DFT results

## Co1 Fe1 Pt1 (100) surface (No. 107), 6.7 Å thin film
DFT (PBEsol) results
⟨d_NN⟩: 2.395 Å
z_max − z_min of the slab's atomic positions: 5.268 Å
shortest interatomic distance d_min: 2.255 Å

## Co1 Ni1 Sb2 Zr2 (110) surface (No. 122), 6.4 Å thin film
r2SCAN meta-GGA results
⟨d_NN⟩: 2.543 Å
z_max − z_min of the slab's atomic positions: 4.585 Å
shortest interatomic distance d_min: 2.462 Å

## Ga1 La2 N3 (001) surface (No. 15), 5.9 Å thin film
HSE06 hybrid DFT results
⟨d_NN⟩: 2.071 Å
z_max − z_min of the slab's atomic positions: 4.851 Å
shortest interatomic distance d_min: 1.920 Å

## rubidium calcium trifluoride (RbCaF3) (No. 127), (100) face, 12.5 Å thin film
HSE06 hybrid DFT results
⟨d_NN⟩: 2.335 Å
z_max − z_min of the slab's atomic positions: 11.53 Å
shortest interatomic distance d_min: 2.138 Å

## cubic UNi2Sn (110) surface, 6.8 Å thin film
DFT (PBEsol) results
⟨d_NN⟩: 2.626 Å
z_max − z_min of the slab's atomic positions: 4.632 Å
shortest interatomic distance d_min: 2.515 Å

## C1 Sc1 Te1 Y1 (11-20) surface (No. 186), 7.3 Å thin film
r2SCAN meta-GGA results
⟨d_NN⟩: 2.396 Å
z_max − z_min of the slab's atomic positions: 7.631 Å
shortest interatomic distance d_min: 2.133 Å

## Pd2 Te3, (10-10) slab, thickness of about 11 Å, with substitution of the outermost Te by Se
DFT (PBEsol) results
⟨d_NN⟩: 2.631 Å
geometric thickness (center to center of the outermost atoms): 8.887 Å
first-neighbor distance from a substitutional site to the film's host atoms: 2.557 Å

## CoNiCu2 (P3m1), (11-20) surface, 7.4 Å film
DFT (PBEsol) results
⟨d_NN⟩: 2.384 Å
z_max − z_min of the slab's atomic positions: 6.147 Å
shortest interatomic distance d_min: 2.298 Å